Within DD-PBE0 + transition-state theory with r²SCAN prefactors, missing oxygen atom in amorphous In-Ga-Zn oxide with In, Ga and Zn in the atomic ratio 1:1:2 (S5 (162-atom structural model)) (remark: a learned potential made the glass; not checked against measurements) is found to have a base-10 logarithm of the defect diffusivity in cm²/s at 100 °C, Fermi energy at the conduction band edge, with trapping at charge 0 of -33.4, a base-10 logarithm of the defect diffusivity in cm²/s at 200 °C, Fermi energy at the conduction band edge, with trapping at charge 0 of -26.3, a base-10 logarithm of the defect diffusivity in cm²/s at 300 °C, Fermi energy at the conduction band edge, with trapping at charge 0 of -21.6 and a base-10 logarithm of the defect diffusivity in cm²/s at 400 °C, Fermi energy at the conduction band edge, with trapping at charge 0 of -18.3.
hydrogen interstitial defect in a-In-Ga-O, In/Ga = 1/2 (S6 (180-atom structural model)) was studied in HSE06 + transition-state theory with r²SCAN prefactors (remark: a learned potential made the glass; the activation energy is too high, to judge by measurements), where its log10 of the defect diffusion coefficient in cm²/s for charge state +1 at 100 °C equals -17.3, its log10 of the defect diffusion coefficient in cm²/s for charge state +1 at 200 °C equals -14.0, its log10 of the defect diffusion coefficient in cm²/s for charge state +1 at 300 °C equals -11.8 and its log10 of the defect diffusion coefficient in cm²/s for charge state +1 at 400 °C equals -10.3.
Within HSE06 (relaxed in HSE06) + transition-state theory with r²SCAN prefactors, missing oxygen atom in amorphous In-Ga-Zn oxide with In, Ga and Zn in the atomic ratio 2:1:3 (S6 (162-atom structural model)) (remark: a learned potential made the glass; not checked against measurements) is found to have a log10 of the defect diffusion coefficient in cm²/s for charge state +2 at 100 °C of -18.9, a log10 of the defect diffusion coefficient in cm²/s for charge state +2 at 200 °C of -15.2, a log10 of the defect diffusion coefficient in cm²/s for charge state +2 at 300 °C of -12.8 and a log10 of the defect diffusion coefficient in cm²/s for charge state +2 at 400 °C of -11.2.
O vacancy in amorphous Ga–Zn–O with a cation ratio Ga:Zn of 1:2 (S6 (156-atom structural model)) was studied in r²SCAN + transition-state theory (remark: a learned potential made the glass; not checked against measurements), where its log10 of the defect diffusion coefficient in cm²/s for charge state +2 at 100 °C equals -16.3, its log10 of the defect diffusion coefficient in cm²/s for charge state +2 at 200 °C equals -13.0, its log10 of the defect diffusion coefficient in cm²/s for charge state +2 at 300 °C equals -11.0 and its log10 of the defect diffusion coefficient in cm²/s for charge state +2 at 400 °C equals -9.6.
Within HSE06 (relaxed in HSE06) + transition-state theory with r²SCAN prefactors, H_i in a-In-Ga-Zn-O (In:Ga:Zn = 3:2:1) (S2 (174-atom structural model)) (remark: a learned potential made the glass; the activation energy is too high, to judge by measurements) is found to have a log10 of the defect diffusion coefficient in cm²/s for charge state +1 at 100 °C of -15.4, a log10 of the defect diffusion coefficient in cm²/s for charge state +1 at 200 °C of -12.5, a log10 of the defect diffusion coefficient in cm²/s for charge state +1 at 300 °C of -10.6 and a log10 of the defect diffusion coefficient in cm²/s for charge state +1 at 400 °C of -9.3.
Within DD-PBE0 + transition-state theory with r²SCAN prefactors, hydrogen interstitial defect in a-In-Ga-O, In/Ga = 1/1 (S7 (180-atom structural model)) (remark: a learned potential made the glass; the activation energy is too high, to judge by measurements) is found to have a log10 of the defect diffusion coefficient in cm²/s for charge state +1 at 100 °C of -23.5, a log10 of the defect diffusion coefficient in cm²/s for charge state +1 at 200 °C of -18.8, a log10 of the defect diffusion coefficient in cm²/s for charge state +1 at 300 °C of -15.6 and a log10 of the defect diffusion coefficient in cm²/s for charge state +1 at 400 °C of -13.4.
an O vacancy in amorphous In-Ga-Zn oxide (In:Ga:Zn = 1:3:2) (168-atom sample no. 5) was studied in r²SCAN + transition-state theory (remark: a learned potential made the glass; not checked against measurements), where its base-10 logarithm of the defect diffusivity in cm²/s at 100 °C, Fermi energy at the conduction band edge, with trapping at charge 0 equals -22.1, its base-10 logarithm of the defect diffusivity in cm²/s at 200 °C, Fermi energy at the conduction band edge, with trapping at charge 0 equals -17.6, its base-10 logarithm of the defect diffusivity in cm²/s at 300 °C, Fermi energy at the conduction band edge, with trapping at charge 0 equals -14.7 and its base-10 logarithm of the defect diffusivity in cm²/s at 400 °C, Fermi energy at the conduction band edge, with trapping at charge 0 equals -12.6.
missing oxygen atom in amorphous In-Ga-Zn oxide with In, Ga and Zn in the atomic ratio 3:1:1 (averaged over samples) was studied in HISS + transition-state theory with r²SCAN prefactors (remark: a learned potential made the glass; not checked against measurements), where its base-10 logarithm of the defect diffusivity in cm²/s at 100 °C, Fermi energy at the conduction band edge, with trapping at charge 0 equals -22.0, its base-10 logarithm of the defect diffusivity in cm²/s at 200 °C, Fermi energy at the conduction band edge, with trapping at charge 0 equals -17.5, its base-10 logarithm of the defect diffusivity in cm²/s at 300 °C, Fermi energy at the conduction band edge, with trapping at charge 0 equals -14.6 and its base-10 logarithm of the defect diffusivity in cm²/s at 400 °C, Fermi energy at the conduction band edge, with trapping at charge 0 equals -12.6.
Within DD-PBE0 + transition-state theory with r²SCAN prefactors, H_i in a-In-Ga-Zn-O (In:Ga:Zn = 3:1:2) (S2 (168-atom structural model)) (remark: a learned potential made the glass; the activation energy is too high, to judge by measurements; the highest saddle's energy is only estimated) is found to have a log10 of the defect diffusion coefficient in cm²/s for charge state +1 at 100 °C of -22.0, a log10 of the defect diffusion coefficient in cm²/s for charge state +1 at 200 °C of -17.6, a log10 of the defect diffusion coefficient in cm²/s for charge state +1 at 300 °C of -14.7 and a log10 of the defect diffusion coefficient in cm²/s for charge state +1 at 400 °C of -12.7.
Within HSE06 + transition-state theory with r²SCAN prefactors, O vacancy in amorphous In–Ga–O with a cation ratio In:Ga of 1:5 (S7 (180-atom structural model)) (remark: a learned potential made the glass; not checked against measurements) is found to have a base-10 logarithm of the defect diffusivity in cm²/s at 100 °C, Fermi energy at the conduction band edge, with trapping at charge 0 of -19.8, a base-10 logarithm of the defect diffusivity in cm²/s at 200 °C, Fermi energy at the conduction band edge, with trapping at charge 0 of -16.2, a base-10 logarithm of the defect diffusivity in cm²/s at 300 °C, Fermi energy at the conduction band edge, with trapping at charge 0 of -13.9 and a base-10 logarithm of the defect diffusivity in cm²/s at 400 °C, Fermi energy at the conduction band edge, with trapping at charge 0 of -12.4.
Within HISS + transition-state theory with r²SCAN prefactors, H_i in a-In-Ga-Zn-O (In:Ga:Zn = 2:3:1) (S5 (174-atom structural model)) (remark: a learned potential made the glass; the activation energy is too high, to judge by measurements; the highest saddle's energy is only estimated) is found to have a log10 of the defect diffusion coefficient in cm²/s for charge state +1 at 100 °C of -23.7, a log10 of the defect diffusion coefficient in cm²/s for charge state +1 at 200 °C of -18.9, a log10 of the defect diffusion coefficient in cm²/s for charge state +1 at 300 °C of -15.8 and a log10 of the defect diffusion coefficient in cm²/s for charge state +1 at 400 °C of -13.6.
hydrogen interstitial defect in a-In-Zn-O, In/Zn = 1/3 (S3 (153-atom structural model)) was studied in HSE06 + transition-state theory with r²SCAN prefactors (remark: a learned potential made the glass; the activation energy is too high, to judge by measurements), where its log10 of the defect diffusion coefficient in cm²/s for charge state +1 at 100 °C equals -21.0, its log10 of the defect diffusion coefficient in cm²/s for charge state +1 at 200 °C equals -16.8, its log10 of the defect diffusion coefficient in cm²/s for charge state +1 at 300 °C equals -14.0 and its log10 of the defect diffusion coefficient in cm²/s for charge state +1 at 400 °C equals -12.1.
Within r²SCAN + transition-state theory, H_i in a-In-Ga-Zn-O (In:Ga:Zn = 1:1:4) (S2 (156-atom structural model)) (remark: a learned potential made the glass; the activation energy is too high, to judge by measurements) is found to have a log10 of the defect diffusion coefficient in cm²/s for charge state +1 at 100 °C of -17.3, a log10 of the defect diffusion coefficient in cm²/s for charge state +1 at 200 °C of -13.9, a log10 of the defect diffusion coefficient in cm²/s for charge state +1 at 300 °C of -11.7 and a log10 of the defect diffusion coefficient in cm²/s for charge state +1 at 400 °C of -10.2.
Within HISS + transition-state theory with r²SCAN prefactors, hydrogen interstitial defect in a-In-Zn-O, In/Zn = 1/5 (S3 (150-atom structural model)) (remark: a learned potential made the glass; the activation energy is too high, to judge by measurements) is found to have a log10 of the defect diffusion coefficient in cm²/s for charge state +1 at 100 °C of -17.4, a log10 of the defect diffusion coefficient in cm²/s for charge state +1 at 200 °C of -13.9, a log10 of the defect diffusion coefficient in cm²/s for charge state +1 at 300 °C of -11.7 and a log10 of the defect diffusion coefficient in cm²/s for charge state +1 at 400 °C of -10.2.
Within DD-PBE0 + transition-state theory with r²SCAN prefactors, O vacancy in amorphous Ga–Zn–O with a cation ratio Ga:Zn of 1:5 (S7 (150-atom structural model)) (remark: a learned potential made the glass; not checked against measurements; corrected for the glass's own relaxation) is found to have a log10 of the defect diffusion coefficient in cm²/s for charge state +2 at 100 °C of -21.9, a log10 of the defect diffusion coefficient in cm²/s for charge state +2 at 200 °C of -17.6, a log10 of the defect diffusion coefficient in cm²/s for charge state +2 at 300 °C of -14.8 and a log10 of the defect diffusion coefficient in cm²/s for charge state +2 at 400 °C of -12.8.
Within r²SCAN + transition-state theory, oxygen vacancy in low-density amorphous InGaZnO4 (4.75 g/cm³) (S4 (168-atom structural model)) (remark: a learned potential made the glass; not checked against measurements; corrected for the glass's own relaxation) is found to have a log10 of the defect diffusion coefficient in cm²/s for charge state +2 at 100 °C of -18.8, a log10 of the defect diffusion coefficient in cm²/s for charge state +2 at 200 °C of -15.0, a log10 of the defect diffusion coefficient in cm²/s for charge state +2 at 300 °C of -12.6 and a log10 of the defect diffusion coefficient in cm²/s for charge state +2 at 400 °C of -10.9.
Within DD-PBE0 + transition-state theory with r²SCAN prefactors, an O vacancy in amorphous In-Ga oxide (In:Ga = 2:1) (180-atom sample no. 3) (remark: a learned potential made the glass; not checked against measurements) is found to have a base-10 logarithm of the defect diffusivity in cm²/s at 200 °C, Fermi energy at the conduction band edge, with trapping at charge 0 of -14.0, a base-10 logarithm of the defect diffusivity in cm²/s at 300 °C, Fermi energy at the conduction band edge, with trapping at charge 0 of -11.6 and a base-10 logarithm of the defect diffusivity in cm²/s at 400 °C, Fermi energy at the conduction band edge, with trapping at charge 0 of -9.9.
Within DD-PBE0 + transition-state theory with r²SCAN prefactors, missing oxygen atom in amorphous In-Ga-Zn oxide with In, Ga and Zn in the atomic ratio 2:1:1 (S3 (171-atom structural model)) (remark: a learned potential made the glass; not checked against measurements) is found to have a base-10 logarithm of the defect diffusivity in cm²/s at 100 °C, Fermi energy at the conduction band edge, with trapping at charge 0 of -18.8, a base-10 logarithm of the defect diffusivity in cm²/s at 200 °C, Fermi energy at the conduction band edge, with trapping at charge 0 of -14.9, a base-10 logarithm of the defect diffusivity in cm²/s at 300 °C, Fermi energy at the conduction band edge, with trapping at charge 0 of -12.4 and a base-10 logarithm of the defect diffusivity in cm²/s at 400 °C, Fermi energy at the conduction band edge, with trapping at charge 0 of -10.6.
Within HSE06 (relaxed in HSE06) + transition-state theory with r²SCAN prefactors, hydrogen interstitial defect in a-Ga-Zn-O, Ga/Zn = 1/1 (S6 (162-atom structural model)) (remark: a learned potential made the glass; the activation energy is too high, to judge by measurements) is found to have a base-10 logarithm of the defect diffusivity in cm²/s at 100 °C, Fermi energy at the conduction band edge, with trapping at charge -1 of -17.9, a base-10 logarithm of the defect diffusivity in cm²/s at 200 °C, Fermi energy at the conduction band edge, with trapping at charge -1 of -14.5, a base-10 logarithm of the defect diffusivity in cm²/s at 300 °C, Fermi energy at the conduction band edge, with trapping at charge -1 of -12.3 and a base-10 logarithm of the defect diffusivity in cm²/s at 400 °C, Fermi energy at the conduction band edge, with trapping at charge -1 of -10.8.
hydrogen interstitial defect in a-In-Ga-O, In/Ga = 3/1 (averaged over samples) was studied in HISS + transition-state theory with r²SCAN prefactors (remark: a learned potential made the glass; the activation energy is too high, to judge by measurements), where its log10 of the defect diffusion coefficient in cm²/s for charge state +1 at 100 °C equals -18.8, its log10 of the defect diffusion coefficient in cm²/s for charge state +1 at 200 °C equals -15.1, its log10 of the defect diffusion coefficient in cm²/s for charge state +1 at 300 °C equals -12.7 and its log10 of the defect diffusion coefficient in cm²/s for charge state +1 at 400 °C equals -11.0.
missing oxygen atom in amorphous In-Ga-Zn oxide with In, Ga and Zn in the atomic ratio 2:1:2 (averaged over samples) was studied in HISS + transition-state theory with r²SCAN prefactors (remark: a learned potential made the glass; not checked against measurements), where its base-10 logarithm of the defect diffusivity in cm²/s at 100 °C, Fermi energy at the conduction band edge, with trapping at charge 0 equals -24.0, its base-10 logarithm of the defect diffusivity in cm²/s at 200 °C, Fermi energy at the conduction band edge, with trapping at charge 0 equals -19.1, its base-10 logarithm of the defect diffusivity in cm²/s at 300 °C, Fermi energy at the conduction band edge, with trapping at charge 0 equals -16.0 and its base-10 logarithm of the defect diffusivity in cm²/s at 400 °C, Fermi energy at the conduction band edge, with trapping at charge 0 equals -13.8.
Within DD-PBE0 + transition-state theory with r²SCAN prefactors, H_i in a-In-Ga-Zn-O (In:Ga:Zn = 10:1:1) (S5 (177-atom structural model)) (remark: a learned potential made the glass; the activation energy is too high, to judge by measurements) is found to have a log10 of the defect diffusion coefficient in cm²/s for charge state +1 at 100 °C of -19.1, a log10 of the defect diffusion coefficient in cm²/s for charge state +1 at 200 °C of -15.4, a log10 of the defect diffusion coefficient in cm²/s for charge state +1 at 300 °C of -12.9 and a log10 of the defect diffusion coefficient in cm²/s for charge state +1 at 400 °C of -11.1.
Within HSE06 + transition-state theory with r²SCAN prefactors, H_i in a-In-Ga-Zn-O (In:Ga:Zn = 1:4:1) (S7 (174-atom structural model)) (remark: a learned potential made the glass; the activation energy is too high, to judge by measurements) is found to have a log10 of the defect diffusion coefficient in cm²/s for charge state +1 at 100 °C of -18.7, a log10 of the defect diffusion coefficient in cm²/s for charge state +1 at 200 °C of -15.2, a log10 of the defect diffusion coefficient in cm²/s for charge state +1 at 300 °C of -12.9 and a log10 of the defect diffusion coefficient in cm²/s for charge state +1 at 400 °C of -11.3.
interstitial H in amorphous In-Ga-Zn oxide (In:Ga:Zn = 4:2:3) (mean over samples) was studied in r²SCAN + transition-state theory (remark: a learned potential made the glass; the activation energy is too high, to judge by measurements), where its base-10 logarithm of the defect diffusivity in cm²/s at 100 °C, Fermi energy at the conduction band edge, with trapping at charge -1 equals -19.6, its base-10 logarithm of the defect diffusivity in cm²/s at 200 °C, Fermi energy at the conduction band edge, with trapping at charge -1 equals -15.6, its base-10 logarithm of the defect diffusivity in cm²/s at 300 °C, Fermi energy at the conduction band edge, with trapping at charge -1 equals -13.0 and its base-10 logarithm of the defect diffusivity in cm²/s at 400 °C, Fermi energy at the conduction band edge, with trapping at charge -1 equals -11.1.